Relaxed structures from a DFT study of CH3CCCHCCHCH adsorbed on Co/Si-terminated CoSi2(110)

They can include metastable forms and reference structures, such as a clean host or a free molecule. Learned potentials proposed many of the starting structures, and made any amorphous part.

A slab (C7Co30H6Si60), relaxed in rev-vdW-DF2 with the first 54 atoms held:
103
Lattice="11.3475 0 0 -3.7825 10.6985 0 0 0 25" pbc="T T F"
Co 0 0 6
Si 6.935 0.446 6
Si 9.456 1.337 6
Co 5.043 1.783 6
Si 0.63 2.229 6
Si 3.152 3.12 6
Co -1.261 3.566 6
Si 5.674 4.012 6
Si 8.195 4.904 6
Co 3.783 5.349 6
Si -0.63 5.795 6
Si 1.891 6.687 6
Co -2.522 7.132 6
Si 4.413 7.578 6
Si 6.935 8.47 6
Co 2.522 8.915 6
Si -1.891 9.361 6
Si 0.63 10.253 6
Si 1.261 0.446 7.891
Co 8.195 0.892 7.891
Si 3.783 1.337 7.891
Si 6.304 2.229 7.891
Co 1.891 2.675 7.891
Si 8.826 3.12 7.891
Si 0 4.012 7.891
Co 6.935 4.458 7.891
Si 2.522 4.904 7.891
Si 5.043 5.795 7.891
Co 0.63 6.241 7.891
Si 7.565 6.687 7.891
Si -1.261 7.578 7.891
Co 5.674 8.024 7.891
Si 1.261 8.47 7.891
Si 3.782 9.361 7.891
Co -0.63 9.807 7.891
Si 6.304 10.253 7.891
Co 0 0 9.783
Si 6.935 0.446 9.783
Si 9.456 1.337 9.783
Co 5.043 1.783 9.783
Si 0.63 2.229 9.783
Si 3.152 3.12 9.783
Co -1.261 3.566 9.783
Si 5.674 4.012 9.783
Si 8.195 4.904 9.783
Co 3.783 5.349 9.783
Si -0.63 5.795 9.783
Si 1.891 6.687 9.783
Co -2.522 7.132 9.783
Si 4.413 7.578 9.783
Si 6.935 8.47 9.783
Co 2.522 8.915 9.783
Si -1.891 9.361 9.783
Si 0.63 10.253 9.783
Co 1.85 2.675 11.626
Co 6.953 4.454 11.592
Co 0.633 6.199 11.637
Co 5.675 7.987 11.64
Si 1.258 8.406 11.633
Si 3.813 9.335 11.637
Si 6.292 10.22 11.645
Si 1.26 0.457 11.664
Si 3.796 1.406 11.739
Si 6.246 2.26 11.75
Si 8.853 3.145 11.719
Si -0.044 3.996 11.725
Si 2.546 4.89 11.694
Si 5.029 5.763 11.696
Si 7.596 6.697 11.685
Si -1.246 7.589 11.664
Co -0.567 9.851 11.735
Co 8.166 0.912 11.762
Co 2.511 8.869 13.447
Si -1.974 9.349 13.444
Co 11.336 0.009 13.493
Si 6.852 0.38 13.525
Si 8.117 5.002 13.534
Si -0.589 5.865 13.535
Si 1.927 6.643 13.548
Si 4.376 7.52 13.508
Si 6.938 8.494 13.506
Si 9.486 1.288 13.569
Si 0.603 2.24 13.609
Si 2.91 3.143 13.585
Si 5.829 4.195 13.576
Co 3.804 5.256 13.604
Co -2.49 7.158 13.552
Si 0.692 10.268 13.591
Co 4.955 2.068 13.739
Co 10.04 3.691 13.725
C 4.195 0.674 15.076
C 6.602 1.369 15.113
C 8.938 2.236 15.152
H 3.21 0.771 15.544
C 9.873 3.239 15.475
C 5.283 1.347 15.685
C 7.647 2.136 15.693
H 5.109 1.934 16.596
H 7.402 2.757 16.568
C -1.026 3.711 16.796
H -0.767 4.78 16.788
H -0.106 3.157 17.065
H 9.578 3.499 17.583

A slab (C7Co30H6Si60), relaxed in rev-vdW-DF2 with the first 54 atoms held:
103
Lattice="11.3475 0 0 -3.7825 10.6985 0 0 0 25" pbc="T T F"
Co 0 0 6
Si 6.935 0.446 6
Si 9.456 1.337 6
Co 5.043 1.783 6
Si 0.63 2.229 6
Si 3.152 3.12 6
Co -1.261 3.566 6
Si 5.674 4.012 6
Si 8.195 4.904 6
Co 3.783 5.349 6
Si -0.63 5.795 6
Si 1.891 6.687 6
Co -2.522 7.132 6
Si 4.413 7.578 6
Si 6.935 8.47 6
Co 2.522 8.915 6
Si -1.891 9.361 6
Si 0.63 10.253 6
Si 1.261 0.446 7.891
Co 8.195 0.892 7.891
Si 3.783 1.337 7.891
Si 6.304 2.229 7.891
Co 1.891 2.675 7.891
Si 8.826 3.12 7.891
Si 0 4.012 7.891
Co 6.935 4.458 7.891
Si 2.522 4.904 7.891
Si 5.043 5.795 7.891
Co 0.63 6.241 7.891
Si 7.565 6.687 7.891
Si -1.261 7.578 7.891
Co 5.674 8.024 7.891
Si 1.261 8.47 7.891
Si 3.782 9.361 7.891
Co -0.63 9.807 7.891
Si 6.304 10.253 7.891
Co 0 0 9.783
Si 6.935 0.446 9.783
Si 9.456 1.337 9.783
Co 5.043 1.783 9.783
Si 0.63 2.229 9.783
Si 3.152 3.12 9.783
Co -1.261 3.566 9.783
Si 5.674 4.012 9.783
Si 8.195 4.904 9.783
Co 3.783 5.349 9.783
Si -0.63 5.795 9.783
Si 1.891 6.687 9.783
Co -2.522 7.132 9.783
Si 4.413 7.578 9.783
Si 6.935 8.47 9.783
Co 2.522 8.915 9.783
Si -1.891 9.361 9.783
Si 0.63 10.253 9.783
Si 3.766 1.382 11.64
Si 6.331 2.285 11.613
Co 1.892 2.704 11.64
Co 6.956 4.488 11.621
Co 5.682 8.021 11.612
Si 1.275 0.467 11.653
Co 8.164 0.839 11.708
Si 8.82 3.096 11.651
Si -0.016 3.988 11.663
Si 2.529 4.932 11.684
Si 5.035 5.791 11.681
Co 0.559 6.247 11.735
Si 7.573 6.698 11.686
Si -1.289 7.586 11.684
Si 3.766 9.316 11.732
Si 6.339 10.226 11.685
Si 1.318 8.464 11.75
Co -0.582 9.814 11.76
Si 9.569 1.315 13.42
Co 5.085 1.867 13.436
Si 0.637 2.196 13.509
Si 3.207 3.167 13.48
Co 10.084 3.495 13.503
Si 5.706 4.065 13.542
Si 8.207 4.855 13.513
Si 1.887 6.592 13.505
Si 4.584 7.55 13.539
Si 0.725 10.395 13.512
Co -3.709 10.666 13.543
Si 6.92 0.53 13.588
Co 3.802 5.395 13.591
Co 8.8 7.118 13.589
Si 6.937 8.458 13.554
Si -1.863 9.338 13.581
Si -0.543 5.604 13.745
Co 2.638 8.752 13.731
C -1.066 8.021 14.914
C 1.07 9.379 15.033
C -1.468 6.62 15.086
C 3.436 10.132 15.067
C 0.16 8.342 15.44
H 4.423 10.034 15.53
C 2.345 9.465 15.675
H 0.572 7.625 16.171
H 9.194 4.988 16.329
C -1.877 6.05 16.414
H 2.514 8.865 16.578
H 8.618 6.609 16.834
H -1.038 6.125 17.131

A slab (C7Co30H6Si60), relaxed in rev-vdW-DF2 with the first 54 atoms held:
103
Lattice="11.3475 0 0 -3.7825 10.6985 0 0 0 25" pbc="T T F"
Co 0 0 6
Si 6.935 0.446 6
Si 9.456 1.337 6
Co 5.043 1.783 6
Si 0.63 2.229 6
Si 3.152 3.12 6
Co -1.261 3.566 6
Si 5.674 4.012 6
Si 8.195 4.904 6
Co 3.783 5.349 6
Si -0.63 5.795 6
Si 1.891 6.687 6
Co -2.522 7.132 6
Si 4.413 7.578 6
Si 6.935 8.47 6
Co 2.522 8.915 6
Si -1.891 9.361 6
Si 0.63 10.253 6
Si 1.261 0.446 7.891
Co 8.195 0.892 7.891
Si 3.783 1.337 7.891
Si 6.304 2.229 7.891
Co 1.891 2.675 7.891
Si 8.826 3.12 7.891
Si 0 4.012 7.891
Co 6.935 4.458 7.891
Si 2.522 4.904 7.891
Si 5.043 5.795 7.891
Co 0.63 6.241 7.891
Si 7.565 6.687 7.891
Si -1.261 7.578 7.891
Co 5.674 8.024 7.891
Si 1.261 8.47 7.891
Si 3.782 9.361 7.891
Co -0.63 9.807 7.891
Si 6.304 10.253 7.891
Co 0 0 9.783
Si 6.935 0.446 9.783
Si 9.456 1.337 9.783
Co 5.043 1.783 9.783
Si 0.63 2.229 9.783
Si 3.152 3.12 9.783
Co -1.261 3.566 9.783
Si 5.674 4.012 9.783
Si 8.195 4.904 9.783
Co 3.783 5.349 9.783
Si -0.63 5.795 9.783
Si 1.891 6.687 9.783
Co -2.522 7.132 9.783
Si 4.413 7.578 9.783
Si 6.935 8.47 9.783
Co 2.522 8.915 9.783
Si -1.891 9.361 9.783
Si 0.63 10.253 9.783
Co 6.929 4.488 11.595
Co 5.695 7.982 11.609
Si 1.267 8.433 11.642
Si 3.833 9.322 11.609
Si 6.254 10.222 11.607
Si 1.201 0.404 11.74
Co 8.152 0.902 11.699
Si 6.28 2.264 11.725
Co 1.856 2.611 11.743
Si 8.802 3.164 11.661
Si -0.01 4.016 11.664
Si 2.535 4.889 11.681
Si 5.022 5.783 11.687
Co 0.636 6.224 11.652
Si 7.608 6.707 11.707
Si -1.246 7.595 11.664
Si 3.848 1.371 11.758
Co -0.586 9.847 11.777
Si 9.492 1.433 13.423
Co 2.603 8.875 13.433
Si 3.145 3.183 13.466
Co -1.282 3.631 13.508
Si 5.81 4.167 13.543
Si 8.192 4.976 13.534
Si -0.673 5.844 13.526
Si 1.965 6.68 13.486
Si 4.46 7.556 13.529
Si 6.886 8.47 13.521
Si 0.814 10.23 13.538
Si 7.003 0.361 13.568
Co 3.82 5.32 13.6
Co -2.49 7.244 13.559
Co 7.367 10.647 13.557
Co 5.083 2.002 13.747
Si 0.566 2.309 13.696
Si -1.847 9.468 13.652
C 1.873 0.188 14.991
C 0.605 0.928 15.045
C 6.621 1.437 15.038
C 4.317 0.535 15.099
H 7.343 2.141 15.461
C 2.976 0.757 15.553
C 5.38 1.276 15.694
H 2.822 1.6 16.247
H 10.376 1.792 16.261
C -0.081 1.155 16.371
H 5.163 1.855 16.601
H 10.957 0.195 16.814
H 0.603 1.646 17.087

A slab (C7Co30H6Si60), relaxed in rev-vdW-DF2 with the first 54 atoms held:
103
Lattice="11.3475 0 0 -3.7825 10.6985 0 0 0 25" pbc="T T F"
Co 0 0 6
Si 6.935 0.446 6
Si 9.456 1.337 6
Co 5.043 1.783 6
Si 0.63 2.229 6
Si 3.152 3.12 6
Co -1.261 3.566 6
Si 5.674 4.012 6
Si 8.195 4.904 6
Co 3.783 5.349 6
Si -0.63 5.795 6
Si 1.891 6.687 6
Co -2.522 7.132 6
Si 4.413 7.578 6
Si 6.935 8.47 6
Co 2.522 8.915 6
Si -1.891 9.361 6
Si 0.63 10.253 6
Si 1.261 0.446 7.891
Co 8.195 0.892 7.891
Si 3.783 1.337 7.891
Si 6.304 2.229 7.891
Co 1.891 2.675 7.891
Si 8.826 3.12 7.891
Si 0 4.012 7.891
Co 6.935 4.458 7.891
Si 2.522 4.904 7.891
Si 5.043 5.795 7.891
Co 0.63 6.241 7.891
Si 7.565 6.687 7.891
Si -1.261 7.578 7.891
Co 5.674 8.024 7.891
Si 1.261 8.47 7.891
Si 3.782 9.361 7.891
Co -0.63 9.807 7.891
Si 6.304 10.253 7.891
Co 0 0 9.783
Si 6.935 0.446 9.783
Si 9.456 1.337 9.783
Co 5.043 1.783 9.783
Si 0.63 2.229 9.783
Si 3.152 3.12 9.783
Co -1.261 3.566 9.783
Si 5.674 4.012 9.783
Si 8.195 4.904 9.783
Co 3.783 5.349 9.783
Si -0.63 5.795 9.783
Si 1.891 6.687 9.783
Co -2.522 7.132 9.783
Si 4.413 7.578 9.783
Si 6.935 8.47 9.783
Co 2.522 8.915 9.783
Si -1.891 9.361 9.783
Si 0.63 10.253 9.783
Co 8.165 0.887 11.63
Co 6.93 4.425 11.607
Si 7.555 6.607 11.604
Si -1.187 7.548 11.601
Si 1.208 0.449 11.725
Si 3.8 1.358 11.717
Si 6.273 2.227 11.709
Co 1.889 2.669 11.667
Si 8.838 3.119 11.689
Si -0.02 4.017 11.682
Si 2.569 4.925 11.701
Si 5.052 5.803 11.675
Co 0.686 6.223 11.656
Co 5.672 8.033 11.717
Si 1.255 8.472 11.66
Si 3.766 9.379 11.691
Si 6.296 10.303 11.695
Co -0.657 9.83 11.777
Si 7.12 8.409 13.315
Co -2.449 7.051 13.387
Si 9.285 1.396 13.549
Si 0.596 2.295 13.473
Si 3.151 3.249 13.506
Si 8.193 4.882 13.508
Si -0.602 5.751 13.511
Si 1.969 6.795 13.549
Co 2.441 9.02 13.497
Si -1.952 9.248 13.512
Si 6.891 0.544 13.602
Co 5.024 1.944 13.577
Co 10.078 3.548 13.592
Si 5.731 4.124 13.559
Co 3.825 5.437 13.564
Co 11.207 0.147 13.712
Si 4.446 7.779 13.714
Si 0.583 10.339 13.66
C 6.566 9.174 14.913
C -2.477 10.153 15.084
C 5.257 8.701 15.182
C 3.655 0.28 15.286
C 7.544 9.976 15.618
C 2.354 0.209 15.738
H 4.377 0.763 15.959
C 4.63 8.811 16.541
H 3.633 8.348 16.577
H 7.282 10.476 16.56
H 2.1 0.695 16.692
H 4.523 9.869 16.839
H 5.266 8.328 17.305

A slab (C7Co30H6Si60), relaxed in rev-vdW-DF2 with the first 54 atoms held:
103
Lattice="11.3475 0 0 -3.7825 10.6985 0 0 0 25" pbc="T T F"
Co 0 0 6
Si 6.935 0.446 6
Si 9.456 1.337 6
Co 5.043 1.783 6
Si 0.63 2.229 6
Si 3.152 3.12 6
Co -1.261 3.566 6
Si 5.674 4.012 6
Si 8.195 4.904 6
Co 3.783 5.349 6
Si -0.63 5.795 6
Si 1.891 6.687 6
Co -2.522 7.132 6
Si 4.413 7.578 6
Si 6.935 8.47 6
Co 2.522 8.915 6
Si -1.891 9.361 6
Si 0.63 10.253 6
Si 1.261 0.446 7.891
Co 8.195 0.892 7.891
Si 3.783 1.337 7.891
Si 6.304 2.229 7.891
Co 1.891 2.675 7.891
Si 8.826 3.12 7.891
Si 0 4.012 7.891
Co 6.935 4.458 7.891
Si 2.522 4.904 7.891
Si 5.043 5.795 7.891
Co 0.63 6.241 7.891
Si 7.565 6.687 7.891
Si -1.261 7.578 7.891
Co 5.674 8.024 7.891
Si 1.261 8.47 7.891
Si 3.782 9.361 7.891
Co -0.63 9.807 7.891
Si 6.304 10.253 7.891
Co 0 0 9.783
Si 6.935 0.446 9.783
Si 9.456 1.337 9.783
Co 5.043 1.783 9.783
Si 0.63 2.229 9.783
Si 3.152 3.12 9.783
Co -1.261 3.566 9.783
Si 5.674 4.012 9.783
Si 8.195 4.904 9.783
Co 3.783 5.349 9.783
Si -0.63 5.795 9.783
Si 1.891 6.687 9.783
Co -2.522 7.132 9.783
Si 4.413 7.578 9.783
Si 6.935 8.47 9.783
Co 2.522 8.915 9.783
Si -1.891 9.361 9.783
Si 0.63 10.253 9.783
Co 1.87 2.698 11.595
Co 6.917 4.417 11.627
Co 0.616 6.239 11.605
Si 1.268 8.418 11.642
Si 3.848 9.322 11.619
Si 6.277 10.248 11.646
Si 1.254 0.488 11.668
Co 8.142 0.907 11.741
Si 3.777 1.39 11.731
Si 6.235 2.22 11.747
Si 8.837 3.147 11.692
Si -0.028 4.018 11.699
Si 2.525 4.922 11.699
Si 5.028 5.775 11.688
Si 7.617 6.641 11.733
Si -1.282 7.554 11.745
Co 5.735 7.987 11.658
Co -0.609 9.818 11.712
Co 2.596 8.879 13.427
Si 0.772 10.248 13.426
Co 11.282 0.013 13.475
Si 9.525 1.431 13.476
Si 5.71 4.094 13.529
Si 4.416 7.516 13.524
Si -1.961 9.386 13.453
Si 6.917 0.397 13.598
Si 0.619 2.262 13.557
Si 2.953 3.143 13.556
Co -1.278 3.647 13.587
Si 8.106 4.868 13.564
Co 3.783 5.299 13.588
Si -0.48 5.821 13.559
Si 1.89 6.669 13.558
Si 6.997 8.444 13.566
Co 4.894 1.958 13.772
Co -2.469 7.037 13.768
C 6.368 1.384 15.094
C 4.215 0.099 15.202
C -1.378 9.179 15.205
C -1.865 7.89 15.397
H 7.015 2.121 15.579
C 5.144 1.06 15.733
C -0.531 10.063 15.916
H -0.9 6.43 16.631
H 4.904 1.534 16.694
C -1.76 7.121 16.68
H 8.696 6.499 16.846
H -0.506 10.072 17.016
H -1.62 7.788 17.547
